Simulation summary

According to r2SCAN+rVV10, Y₆RhTe₂ in No. 189 has an E_form of -0.9 eV per atom.